First-principles data

YTe2 (yttrium telluride) in P4/nmm, no. 129, r2SCAN lattice parameters and atomic positions / GGA-PBEsol (remark: without dispersion, so weakly bound layers or chains may lie too far apart) / Sharvin conductance per unit area through the (001) plane 0.0244 ×10¹⁵ S/m² / Sharvin conductance per unit area through the (100) plane 0.392 ×10¹⁵ S/m² / Sharvin conductance per unit area through the (110) plane 0.324 ×10¹⁵ S/m² / Sharvin conductance per unit area through the (101) plane 0.351 ×10¹⁵ S/m² / Sharvin conductance per unit area through the (111) plane 0.306 ×10¹⁵ S/m²
Re3Ge7 (rhenium germanide) in Cmcm, no. 63, structure optimized with r2SCAN, axes chosen so that c > b > a / r²SCAN + spin-orbit coupling / Sharvin conductance per unit area through the (111) plane 0.150 ×10¹⁵ S/m²
Cu3AsSe4 in I-42m, r2SCAN structure / r²SCAN + spin-orbit coupling / Sharvin conductance per unit area through the (001) plane 0.129 ×10¹⁵ S/m² / Sharvin conductance per unit area through the (100) plane 0.147 ×10¹⁵ S/m² / Sharvin conductance per unit area through the (110) plane 0.151 ×10¹⁵ S/m² / Sharvin conductance per unit area through the (101) plane 0.144 ×10¹⁵ S/m² / Sharvin conductance per unit area through the (111) plane 0.149 ×10¹⁵ S/m²
Mo5Ge3C in P63/mcm, r2SCAN structure / r²SCAN + spin-orbit coupling / Sharvin conductance per unit area through the (0001) plane 0.667 ×10¹⁵ S/m² / Sharvin conductance per unit area through the (10-10) plane 0.364 ×10¹⁵ S/m² / Sharvin conductance per unit area through the (11-20) plane 0.369 ×10¹⁵ S/m² / Sharvin conductance per unit area through the (10-11) plane 0.566 ×10¹⁵ S/m²
intermetallic La2Zn5Sn in Cmcm, no. 63, DFT-r2SCAN optimised structure, a0 < c0 < b0 / LAK / Sharvin conductance per unit area through the (111) plane 0.327 ×10¹⁵ S/m²
MoB in I41/amd, r2SCAN structure / HSE / Sharvin conductance per unit area through the (001) plane 0.575 ×10¹⁵ S/m² / Sharvin conductance per unit area through the (100) plane 0.770 ×10¹⁵ S/m² / Sharvin conductance per unit area through the (110) plane 0.755 ×10¹⁵ S/m² / Sharvin conductance per unit area through the (101) plane 0.768 ×10¹⁵ S/m² / Sharvin conductance per unit area through the (111) plane 0.752 ×10¹⁵ S/m²
NaPt3O4 (sodium platinum oxide) in Pm-3n, no. 223, r2SCAN lattice parameters and atomic positions / r²SCAN + spin-orbit coupling / Sharvin conductance per unit area through the (001) plane 0.244 ×10¹⁵ S/m² / Sharvin conductance per unit area through the (110) plane 0.314 ×10¹⁵ S/m² / Sharvin conductance per unit area through the (111) plane 0.359 ×10¹⁵ S/m²
CaPd2Ge2 in I4/mmm, r2SCAN structure / LAK / Sharvin conductance per unit area through the (001) plane 0.637 ×10¹⁵ S/m² / Sharvin conductance per unit area through the (100) plane 0.671 ×10¹⁵ S/m² / Sharvin conductance per unit area through the (110) plane 0.659 ×10¹⁵ S/m² / Sharvin conductance per unit area through the (101) plane 0.678 ×10¹⁵ S/m² / Sharvin conductance per unit area through the (111) plane 0.673 ×10¹⁵ S/m²
Nb4B3C2 in Cmcm, no. 63, after r2SCAN structural relaxation, unit cell with c < a < b / GGA-PBEsol / Sharvin conductance per unit area through the (001) plane 0.429 ×10¹⁵ S/m² / Sharvin conductance per unit area through the (100) plane 0.421 ×10¹⁵ S/m² / Sharvin conductance per unit area through the (010) plane 0.167 ×10¹⁵ S/m² / Sharvin conductance per unit area through the (110) plane 0.419 ×10¹⁵ S/m² / Sharvin conductance per unit area through the (101) plane 0.413 ×10¹⁵ S/m² / Sharvin conductance per unit area through the (011) plane 0.428 ×10¹⁵ S/m²
LaIr3 in R-3m, r2SCAN structure / r²SCAN / Sharvin conductance per unit area through the (0001) plane 0.423 ×10¹⁵ S/m² / Sharvin conductance per unit area through the (10-10) plane 0.444 ×10¹⁵ S/m² / Sharvin conductance per unit area through the (11-20) plane 0.443 ×10¹⁵ S/m² / Sharvin conductance per unit area through the (10-11) plane 0.445 ×10¹⁵ S/m²
intermetallic IrCuAl2 in Cmme, no. 67, DFT-r2SCAN optimised structure, a0 < c0 < b0 / GGA-PBEsol / Sharvin conductance per unit area through the (001) plane 0.0682 ×10¹⁵ S/m² / Sharvin conductance per unit area through the (100) plane 0.122 ×10¹⁵ S/m² / Sharvin conductance per unit area through the (010) plane 0.108 ×10¹⁵ S/m² / Sharvin conductance per unit area through the (110) plane 0.126 ×10¹⁵ S/m² / Sharvin conductance per unit area through the (101) plane 0.112 ×10¹⁵ S/m² / Sharvin conductance per unit area through the (011) plane 0.0865 ×10¹⁵ S/m²
intermetallic ZrGa2 in Cmmm, no. 65, DFT-r2SCAN optimised structure, a0 < c0 < b0 / HSE / Sharvin conductance per unit area through the (111) plane 0.418 ×10¹⁵ S/m²
Nb5N6 in P63/mcm, r2SCAN structure / HSE / Sharvin conductance per unit area through the (0001) plane 0.459 ×10¹⁵ S/m² / Sharvin conductance per unit area through the (10-10) plane 0.355 ×10¹⁵ S/m² / Sharvin conductance per unit area through the (11-20) plane 0.355 ×10¹⁵ S/m² / Sharvin conductance per unit area through the (10-11) plane 0.392 ×10¹⁵ S/m²
CaCu5-type LaCu5 in P6/mmm / HSE (remark: not checked against measurements) / Sharvin conductance per unit area through the (0001) plane 0.929 ×10¹⁵ S/m² / Sharvin conductance per unit area through the (10-10) plane 0.573 ×10¹⁵ S/m² / Sharvin conductance per unit area through the (11-20) plane 0.581 ×10¹⁵ S/m² / Sharvin conductance per unit area through the (10-11) plane 0.848 ×10¹⁵ S/m² / orientation-averaged ballistic conductance per unit area 0.740 ×10¹⁵ S/m²
HfRhSi (hafnium rhodium silicide) in Pnma, no. 62, r2SCAN-relaxed structure, b < a < c / LAK / Sharvin conductance per unit area through the (001) plane 0.456 ×10¹⁵ S/m² / Sharvin conductance per unit area through the (100) plane 0.400 ×10¹⁵ S/m² / Sharvin conductance per unit area through the (010) plane 0.469 ×10¹⁵ S/m² / Sharvin conductance per unit area through the (110) plane 0.449 ×10¹⁵ S/m² / Sharvin conductance per unit area through the (101) plane 0.447 ×10¹⁵ S/m² / Sharvin conductance per unit area through the (011) plane 0.480 ×10¹⁵ S/m²
C11b TaNi2, r2SCAN lattice parameters and atomic positions / r²SCAN (remark: the lattice has imaginary phonons at 295 K in one or more functionals) / Sharvin conductance per unit area through the (001) plane 0.485 ×10¹⁵ S/m² / Sharvin conductance per unit area through the (100) plane 0.556 ×10¹⁵ S/m² / Sharvin conductance per unit area through the (110) plane 0.613 ×10¹⁵ S/m² / Sharvin conductance per unit area through the (101) plane 0.554 ×10¹⁵ S/m² / Sharvin conductance per unit area through the (111) plane 0.605 ×10¹⁵ S/m²